Calculated properties

| crystal | case | functional | remark | ⟨ε_∞⟩ |
|---|---|---|---|---|
| polar Pca2₁ Hf₀.₅Zr₀.₅O₂ with cation-site fractions of 6.25% Al and 6.25% Ta | fully relaxed Hf₁₄Zr₁₄Al₂Ta₂O₆₄ supercell, one special quasi-random structure | DFT (PBEsol) | not checked against measurements | 5.30 |